First-principles data

Within r2SCAN, YPtBi (space group F-43m) is found to have a density of 10.86 g/cm³, an energy above competing phases of -172 meV/atom, a cohesive energy of 5.19 eV/atom and a states at Fermi level of 0.01 per eV per atom.
CuPt-ordered GaAlAs2 was studied in r2SCAN, where its density equals 4.48 g/cm³, its energy above competing phases equals 3 meV/atom and its cohesive energy equals 3.58 eV/atom.
Within r2SCAN, Ba2Zr3VF20 (space group P1) is found to have a density of 4.20 g/cm³, an energy above competing phases of 36 meV/atom and a cohesive energy of 5.59 eV/atom.
Cu8Be15InGa8Te32 (space group P-4) was studied in HSEsol, where its density equals 5.66 g/cm³ and its energy above competing phases equals 40 meV/atom.
Within r²SCAN+rVV10, PbMgF6 (space group R-3) is found to have a density of 5.47 g/cm³, an energy above competing phases of -23 meV/atom and a cohesive energy of 4.07 eV/atom.
Within r²SCAN+rVV10, Ca4CuGa3 (space group Pmm2) is found to have a density of 3.56 g/cm³, an energy above competing phases of 29 meV/atom, a cohesive energy of 3.17 eV/atom and a states at Fermi level of 0.56 per eV per atom.
Within r²SCAN+rVV10, VCoP (space group Pnma) is found to have a density of 6.91 g/cm³, an energy above competing phases of -154 meV/atom, a cohesive energy of 5.34 eV/atom and a states at Fermi level of 0.08 per eV per atom.
Experiment gives AlN (P63mc) a density of 3.28 g/cm³ (substrate ceramic) and a cohesive energy of 5.76 eV per atom (heats of formation). Within r2SCAN, 2H-aluminum nitride is found to have a density of 3.27 g/cm³, an energy above competing phases of -1623 meV/atom and a cohesive energy of 5.82 eV/atom.
Sc2NiAs (space group Amm2) was studied in r²SCAN+rVV10, where its density equals 5.30 g/cm³, its energy above competing phases equals 33 meV/atom, its cohesive energy equals 5.10 eV/atom and its states at Fermi level equals 0.44 per eV per atom.
In experiments on AgInSe2 (I-42d), the cohesive energy is 3.122 eV per atom (heat of atomization). In experiments on AgInSe2 (chalcopyrite, I-42d), the density is 5.81 g/cm³ (X-ray). AgInSe2 (space group R-3m) was studied in r²SCAN+rVV10, where its density equals 7.13 g/cm³, its energy above competing phases equals 23 meV/atom, its cohesive energy equals 3.28 eV/atom and its states at Fermi level equals 0.17 per eV per atom.
Within r2SCAN, Sc4HfSiN4 (space group R-3m) is found to have a density of 5.72 g/cm³, a cohesive energy of 6.45 eV/atom and a states at Fermi level of 0.228 per eV per atom.
Within r²SCAN+rVV10, Sc4GaS6 (space group Cmcm) is found to have a density of 3.36 g/cm³, an energy above competing phases of 127 meV/atom, a cohesive energy of 5.37 eV/atom and a states at Fermi level of 0.25 per eV per atom.
In experiments on V6O13 (C2/m), the density is 3.9 g/cm³ (monoclinic). hexavanadium tridecaoxide (space group C2/m) was studied in r²SCAN+U, where its density equals 3.92 g/cm³, its energy above competing phases equals -2 meV/atom and its states at Fermi level equals 0.10 per eV per atom.
MnGe2Se4 (space group C2/m) was studied in r²SCAN+rVV10, where its density equals 4.88 g/cm³, its energy above competing phases equals 67 meV/atom and its cohesive energy equals 3.60 eV/atom.
Ti7Nb8PdC16 (space group P-1) was studied in r2SCAN, where its density equals 6.63 g/cm³, its energy above competing phases equals 128 meV/atom, its cohesive energy equals 7.23 eV/atom and its states at Fermi level equals 0.33 per eV per atom.
Within r2SCAN, UHf3N4 (space group R-3m) is found to have a density of 13.98 g/cm³, an energy above competing phases of 12 meV/atom, a cohesive energy of 7.31 eV/atom and a states at Fermi level of 0.38 per eV per atom.
Mn5Co (space group Cmmm) was studied in r2SCAN, where its density equals 6.78 g/cm³, its energy above competing phases equals 52 meV/atom, its cohesive energy equals 3.54 eV/atom and its states at Fermi level equals 0.65 per eV per atom.
Sc2Mn4Al3C3 (space group C2/c) was studied in r²SCAN+rVV10, where its density equals 4.76 g/cm³, its energy above competing phases equals 7 meV/atom, its cohesive energy equals 5.14 eV/atom and its states at Fermi level equals 0.39 per eV per atom.
Sr2PdZn (space group Amm2) was studied in r²SCAN+rVV10, where its density equals 5.00 g/cm³, its energy above competing phases equals 10 meV/atom, its cohesive energy equals 2.94 eV/atom and its states at Fermi level equals 0.53 per eV per atom.
Pb3TiO5 (space group P21/m) was studied in r2SCAN, where its density equals 8.36 g/cm³, its energy above competing phases equals 10 meV/atom and its cohesive energy equals 5.00 eV/atom.
Within r2SCAN, TlO(OH) (space group Pmn21) is found to have a density of 8.72 g/cm³, an energy above competing phases of 0 meV/atom and a cohesive energy of 3.41 eV/atom.
Within r2SCAN, Bi12In3WO28 (space group P1) is found to have a density of 8.84 g/cm³, an energy above competing phases of 42 meV/atom and a cohesive energy of 4.17 eV/atom.
Within r2SCAN, KZrS2 (space group R-3m) is found to have a density of 3.59 g/cm³, an energy above competing phases of 2 meV/atom, a cohesive energy of 4.87 eV/atom and a states at Fermi level of 0.41 per eV per atom.
Y6GaSe3S2 (space group C2/m) was studied in r²SCAN+rVV10, where its density equals 5.40 g/cm³, its energy above competing phases equals 1 meV/atom, its cohesive energy equals 5.58 eV/atom and its states at Fermi level equals 0.35 per eV per atom.